Simulation summary

- Y₂Cu₂Zn (P4/mbm): r2SCAN free-carrier plasma energy without interband screening 4.31 eV, lowest principal unscreened plasma frequency 3.80 eV, first (lowest) plasmon energy 13.03 eV, negative of the ratio of the real to the imaginary part of the permittivity at 633 nm 0.74, absorptance averaged over the solar spectrum in the opaque limit 37 %, T_vis of a 10 nm film 40 %
- NiRh₂Ir (P4mm): r2SCAN R at λ = 450 nm 75 %, R at λ = 550 nm 79 %, R at λ = 633 nm 80 %, R at λ = 650 nm 80 %
- LaMgAu2Zn2 (P-3m1): r2SCAN (remark: metallic, and in good metals electrons carry most of the heat) κ_el at 300 K from the Wiedemann–Franz relation 21 W m⁻¹ K⁻¹, ratio of bulk modulus to shear modulus 5.45, longitudinal wave velocity 3.36 km/s, shear sound velocity 1.29 km/s, Debye sound velocity v_D 1.46 km/s, Debye temperature θ_D 159 K, minimum lattice thermal conductivity 0.44 W m⁻¹ K⁻¹
- TaCoIr (C2/m): r2SCAN mean Ta Bader volume 12.4 Å³, mean Co Bader volume 11.9 Å³, mean Ir Bader volume 19.5 Å³
- Ba₃Pa₂As₂O₅ (I4/mmm): r2SCAN number of electrons in occupied 4s states per As atom 1.7, arsenic 4s band centre (filled states only, valence band top at zero) -9.15 eV, number of electrons in occupied 4p states per As atom 4.4, arsenic 4p band centre (filled states only, valence band top at zero) -1.16 eV, number of electrons in occupied 2p states per O atom 4.7, oxygen 2p band centre (filled states only, valence band top at zero) -4.57 eV
- CeEuP₂ (R3̄m): r²SCAN+rVV10 interband ε_2 at 3 eV 8.0, interband ε_2 at 5 eV 7.8
- Mg₅PdAl (P4/mmm): r2SCAN (remark: metallic, and in good metals electrons carry most of the heat) κ_el at 300 K from the Wiedemann–Franz relation 100 W m⁻¹ K⁻¹, ratio of bulk modulus to shear modulus 1.68, longitudinal wave velocity 5.78 km/s, shear sound velocity 3.33 km/s, Debye sound velocity v_D 3.70 km/s, Debye temperature θ_D 404 K, minimum lattice thermal conductivity 0.93 W m⁻¹ K⁻¹
- SrRh₆Sb₄ (P6̄m2): r2SCAN density of electronic states at ε_F 0.53 per eV per atom